Calculated properties

## a-Al$_{2}$O$_{3}$ with a surface OH coverage of 7.2 per nm², inhibitor layer of butylphosphonic acid (bound by BuPO3H2 + OH* → PC4H10O3* + H2O), 1.11 nm² slab cell, inhibitor loading 0.9 molecules/nm²
r2SCAN+rVV10 results
remark: one patch of a glass that a learned potential made; the slab has a lower form
mean length of the O-Al bonds to the surface: 1.96 Å
mean Bader charge of a molecule's largest adsorbed fragment: -0.90 e
change in the cell's dipole moment from the uninhibited surface (positive if its positive end points outward): 0.39 e Å